Computed values

We ran DFT (LDA) on monoclinic Tl4Pt2S2TeSe (Cm) and found that its density of states within about 0.2 eV of the Fermi level is 0.138 states/eV per atom.
We ran DFT (r2SCAN) on Hf2ZrVN4 (Pmmm) (on the lattice of Hf2ZrTiN4) and found that its density of states within about 0.2 eV of the Fermi level is 0.281 states/eV per atom, its spin polarisation near the Fermi level is -1.03 % and its largest spin moment on one atom is 1.948 μB.
When orthorhombic TaTiCN (Pmm2) is calculated with DFT (r2SCAN), the density of states within about 0.2 eV of the Fermi level is 0.640 states/eV per atom, the mean Fermi velocity is 2.805 10⁵ m/s, the Drude plasma energy (mean over directions) is 3.785 eV and the resistivity times mean free path, ρλ (mean over directions) is 11.43 10⁻¹⁶ Ω m².
We ran DFT (PBEsol) on tetragonal Cd-V-Pd compound CdVPd2 (P4/mmm) (keeping the MgVPd2 lattice) and found that its density of states within about 0.2 eV of the Fermi level is 0.748 states/eV per atom, its mean Fermi velocity is 3.907 10⁵ m/s, its Drude plasma energy (mean over directions) is 5.166 eV, its Drude plasma energy (in the basal plane) is 5.021 eV, its Drude plasma energy (along c) is 5.443 eV and its resistivity times mean free path, ρλ (mean over directions) is 9.261 10⁻¹⁶ Ω m².